Calculated properties

free-standing brookite TiO2 nanosheet with (001) faces and 6 cation layers, indexed on a 9.2 × 5.4 × 5.1 Å cell, at -2% biaxial strain, bare; LDA on r2SCAN+rVV10 geometries (remark: not checked against measurements; these methods wrongly put other TiO2 phases below rutile); energy relative to the bulk rutile (P42/mnm) phase without strain 304.5 meV per cation; energy of the equally strained crystal that it was cut from relative to the bulk rutile (P42/mnm) phase without strain -27.8 meV per cation
electron-induced dipolar dissociation of gaseous CHF2CHF into H⁻ and CHF2CF⁺, parent molecule: 1,2,2-trifluoroethyl radical; B2GP-PLYP-D3(BJ)//ωB97X-D3(BJ) (remark: not checked against measurements); Eth (thermochemical, 0 K) 13.56 eV
the aqueous cleavage of the Ge-Ge bond of Ge(GeH3)(OH)2-GeH3 (a cluster model of germanium) by HF with HCl, 3 further explicit waters, etchant at 1 mol/L, its parts already together, associative path; ωB97M-V/SMD//B3LYP-D4 (remark: this method missed its lab check); electronic energy of the entrance-channel complex relative to the separated-reactant asymptote -65.6 kJ/mol; electronic energy ΔE of transition state 1 (3 hydrogen transfers and Ge–F bond formation) referenced to the free reactants -47.1 kJ/mol; electronic energy of formation of the first intermediate (adduct) from the isolated reactants -67.3 kJ/mol; electronic energy of the second transition state relative to the separated reactants (Ge-Ge breaks and 2 H transfers) 64.3 kJ/mol; electronic energy ΔE of intermediate 2 (after bond scission, with a new group bound to the centre) referenced to the free reactants 61.0 kJ/mol; ΔE‡ of TS3 for 2 H transfers, measured from the separated reactants 70.1 kJ/mol
β-Si3N4 (No. 176), Fe_Si center, charge -2, 4 unpaired electrons, no free-carrier scattering, 1e20 defects/cm³; HSE06 (partly with r2SCAN force constants) + T-matrix and Boltzmann transport (remark: the same calculation in r2SCAN missed its lab check on dopants that give free carriers; the defect's scattering is probably a little low; leaves out scattering by the defect's spin or reorientation; may not be converged in the phonon mesh; this method makes the pure crystal's conductivity far too high); lattice thermal conductivity perpendicular to the c axis at room temperature 57.5 W m⁻¹ K⁻¹; lattice thermal conductivity along the c axis at room temperature 99.4 W m⁻¹ K⁻¹
amorphous InGaZnO4 generated with a cooling rate of 3 K/ps, O atom (bonded to 2 In, 1 Ga and 1 Zn; 3.10 Å from the defect) at interstitial H (charge -1; as H on metal; nearest metals Zn at 1.6 Å, Zn at 1.8 Å, Ga at 3.0 Å, Zn at 3.4 Å and Zn at 3.4 Å); HSE06 on r2SCAN geometries (remark: such values missed their lab check; a learned potential made the glass; usually not the lowest form at this charge; includes a lasting rearrangement of the glass); oxygen-17 quadrupolar coupling C_Q -2.68 MHz
an isolated pair of neutral Cd and Re atoms, lowest electronic state found, relative to the separate atoms; scalar-relativistic PBE0 (remark: not checked against measurements); potential energy of interaction with the atoms 0.9 Å apart 430.9 eV; potential energy of interaction with the atoms 1 Å apart 267.6 eV
hydroxyl-covered monoclinic HfO2(-111) with OH densities of 2.3 nm⁻² (terminal) and 2.3 nm⁻² (bridging), Si atom (bonded to 3 O and C, and to O of the surface) of intact adsorbed SiPh(OMe)3, coverage 0.76 per nm²; HSE06 ΔSCF on r2SCAN+rVV10 geometries (remark: not checked against measurements); core-level Si 2p3/2 binding-energy shift (relative to Si bonded to 3 O and C in gaseous SiPh(OMe)3) 0.10 eV
pair of neutral Li and Kr atoms in vacuum, lowest electronic state found, relative to the separate atoms; scalar-relativistic ωB97M-V (remark: not checked against measurements); potential energy of interaction with the atoms 0.8 Å apart 69.74 eV; potential energy of interaction with the atoms 0.9 Å apart 48.57 eV; potential energy of interaction with the atoms 1 Å apart 34.29 eV; potential energy of interaction with the atoms 1.1 Å apart 24.15 eV; potential energy of interaction with the atoms 1.2 Å apart 16.89 eV; potential energy of interaction with the atoms 1.3 Å apart 11.72 eV
gaseous [CuBr]2, name: copper monobromide dimer; ωB97M-V without VV10//ωB97X-D3(BJ); molecular dipole moment 0.00 D
c-Si, Rh_Si center; r2SCAN with HSE06 band edges (remark: less sure for a partly filled d or f shell); trap level Et − Ev (1+/0) 0.62 eV; trap depth Ec − Et (1+/0) 0.53 eV [lab value: Si (Fd-3m): defect level below the conduction band 0.57 eV (for Rh, donor, substitutional), defect level below the conduction band 0.52 eV (for Rh, donor, substitutional)]
near-interfacial C-site Si in the SiO2/4H-SiC(11-20) system, 0.3 Å into the 4H-SiC from interface 2, at a site bonded to 1 O + 3 Si; TASK (remark: one site in one model; one charge is only metastable; includes a wider rearrangement of the stack; its depth differs with its charge; the same calculation in HSE06 missed its lab check); (0/-1) charge transition level above the VBM of 4H-SiC 3.91 eV
amorphous Ga2O3 (a-Ga2O3), Ga atom (bonded to 5 O; to 4 O without the defect; 3.63 Å from the defect) at an O vacancy (charge +2; the missing O was bonded to 3 Ga; nearest metals Ga at 2.4 Å, Ga at 2.5 Å, Ga at 2.6 Å, Ga at 3.5 Å and Ga at 3.5 Å); HSE06 on r2SCAN geometries (remark: such values missed their lab check; a learned potential made the glass; includes a lasting rearrangement of the glass); ⁷¹Ga NMR quadrupolar coupling parameter C_Q -14.6 MHz
AlCpCl2 adsorbed on Al-terminated RuAl(100); rev-vdW-DF2; smallest bond length between Al of the adsorbate and Ru of the surface 2.46 Å; shortest bond from adsorbate Al to surface Al 2.77 Å; smallest bond length between Cl of the adsorbate and Al of the surface 2.40 Å; length of the Al–C bond in the adsorbed state 2.06 Å; maximum C-C bond length within the adsorbate 1.46 Å; length of the Al–Cl bond in the adsorbed state 2.35 Å
the gas-phase reaction RuCp(dmpd) + H2 → RuCpH + Hdmpd, dmpd: 2,4-dimethylpentadienyl; r2SCAN-D4//PBE0-D3(BJ) (remark: not checked against measurements); enthalpy change of the reaction at 298 K 283.5 kJ/mol
gaseous FCO, name: fluoroformyl radical; PBE0-D3(BJ)//ωB97X-D3(BJ) (remark: not checked against measurements); vertical ionization energy 11.46 eV; vertical EA 1.15 eV; electron affinity (adiabatic, anion much stretched) 2.06 eV; vertical photodetachment energy of the anion (markedly stretched structure) 3.56 eV
pair of neutral Na and Ar atoms in vacuum, lowest electronic state found, head-on collision, by centre-of-mass energy; scalar-relativistic PBE0 (remark: not checked against measurements); r_min at 1000 eV 0.3932 Å; r_min at 3000 eV 0.2385 Å
Y-doped m-Hf0.5Zr0.5O2 (space group P21/c), 6.25 cat.% Y, with 1.56% compensating and 1.56% uncompensated vacancies on the O sites, stress-free, one quasi-random Hf15Zr15Y2O62 cell; r²SCAN (remark: not checked against measurements); calculated electronic band gap (counting any defect levels) 1.0 eV
4H-SiC (No. 186), H_i-Si_C associate, 4H polytype, charge 0, spin 1/2, on the hexagonal site of C, about Cs symmetry, nucleus: Si with 3 C at 1.85 to 1.88 Å and 1 Si at 2.19 Å, 3.81 Å from the atom with the most spin; PBEsol on HSE06 geometries (remark: this charge is never the stable one; the isotropic part lacks core polarization); isotropic hyperfine interaction with the ²⁹Si nucleus -122 MHz; anisotropic ²⁹Si hyperfine constant b (A∥ = a + 2b) -21.1 MHz
H3PO4-mediated Si–O bond scission in the SiO2 model cluster Si(OH)3-OSiF3 in water, 3 further explicit waters, etchant at 1 mol/L, associative path; ωB97M-V/C-PCM//B3LYP-D4 (remark: this method missed its lab check); Gibbs free energy of the reactant complex relative to the separated reactants at 25 °C 16.9 kJ/mol; ΔG of TS1 for Si-O bond formation at 25 °C with respect to the separate reactants 62.7 kJ/mol; Gibbs free energy of the intermediate (adduct) relative to the separated reactants at 25 °C 37.4 kJ/mol; relative Gibbs energy of TS2 (Si-O cleavage and H transfer, 25 °C, separated reactants = 0) 67.3 kJ/mol; Gibbs free energy change from the separated reactants to the product complex at 25 °C 25.0 kJ/mol
(0001)-oriented graphite, one impact of a neutral 5 eV Ar atom, incident at 60° from the normal, on a line that passes 1.42 Å from C at the top and 1.17 Å from C at the top, slab at 0 K, at the moment of the greatest force on the projectile; r2SCAN molecular dynamics (remark: the total energy wasn't well conserved; one trajectory, not a mean); kinetic energy of the projectile 3.67 eV
an intermediate of the gas-phase ligand exchange AlCl3 + Al(N(CH3)2)3 → Al(N(CH3)2)Cl2 + Al(N(CH3)2)2Cl, singlet, with both the old and the new bonds; PW6B95-D3(BJ)//ωB97X-D3(BJ) (remark: not checked against measurements); relative enthalpy ΔH at 298 K (isolated reactants taken as zero) -208.0 kJ/mol
amorphous SiO2 with 4.1 OH per nm², carrying the product of O-H* + RuCpEt(CO)2 → O-Ru(C5H5)(CO)2* + C2H6, reaction Ru(C5H5)(CO)2* + H2 → RuH(CO)2* + CpH, 1.45 nm² cell; optB88-vdW//r2SCAN+rVV10 (remark: not checked against measurements; one patch of a glass that a learned potential made; other bonds change too; the precursor's own reaction is doubtful; the slab has a lower form); E(adsorbed products) − E(separated reactants) 1.09 eV; by-product desorption energy 0.38 eV
TiO2:Sc,Ta (α-PbO2 type, 1 Sc_Ti + 1 Ta_Ti per 8 f.u.), lowest arrangement found, stress-free, space group C2; r2SCAN+rVV10 (remark: not checked against measurements; the α-PbO2-type cell's phonons weren't tested); smallest lattice constant 4.598 Å; second-largest lattice parameter 4.946 Å; maximum cell edge length, max(a, b, c) 5.542 Å; formula unit volume Vfu 31.50 Å³; maximum atomic displacement from ideal positions 0.17 Å
amorphous In-Zn mixed oxide with a molar In-to-Zn ratio of 2:1, O atom (bonded to 4 In; 3.88 Å from the defect) at an O vacancy holding two H (charge +2; as one H on metal and a hydroxyl; the missing O was bonded to 2 In and 2 Zn; nearest metals In at 2.0 Å, Zn at 2.1 Å, In at 2.7 Å, Zn at 3.3 Å and Zn at 3.4 Å); r²SCAN (remark: not checked against measurements; a learned potential made the glass; without the cell's charged background, about 0.2 eV higher per unit of positive charge; with the core hole its sign may differ); O 1s binding energy shift without final-state effects, relative to the O average in the defect-free film 0.24 eV; ΔEB(O 1s, initial state) with respect to the same site in the defect-free cell -0.03 eV